Calculated properties

Within hybrid DFT (HSE06), BaInGe (P3m1) is found to have a calculated band gap of 0.00 eV. A Zn substitutional on Mo in A15 Mo3Ir (sublattice concentration 1/24) was studied in PET-OMAD-S (machine-learned potential), where its substitution energy equals 0.45 eV.